Computed values

DFT-PBEsol run on Zr3PdZn2 in #99 finished: density of states within about 0.2 eV of the Fermi energy = 0.704 states/eV per atom, shear modulus (VRH average) = 44.77 GPa, E_VRH = 119.8 GPa, C11 = 157.1 GPa, C12 = 99.81 GPa, C13 = 111.5 GPa
AM05 run on Mg2ZnTe3 in P-3m1 finished: density of states within about 0.2 eV of the Fermi energy = 0.218 states/eV per atom